Computed values

compound; case; functional; remark; result
otherwise hydrogen-terminated Si(111) surface; "band of the Si-P stretch of PH2 bonded to Si (mixed with the motion of the slab's own bonds; one mode per cell) at the reacting site after the step PH3(g) → PH2* + H* (at two neighbouring top atoms (bare Si and bare Si)), A_cell = 1.2 nm²"; DFT (PBEsol); the product may have lower forms; harmonic wavenumber 452 cm-1
α-cristobalite SiO2(101) surface with 4.9 single silanol groups per nm²; "band of the bend of OH bonded to Si (mixed with the Si-O stretch of OH bonded to Si; the lower in wavenumber of 2 such; 2 modes per cell) at the reacting site before the step O-H* + MoOCl4 → O-MoOCl3* + HCl, A_cell = 1.6 nm²"; rev-vdW-DF2; such values missed their lab check in r2SCAN+rVV10; harmonic wavenumber (intensity-weighted mean) 901 cm-1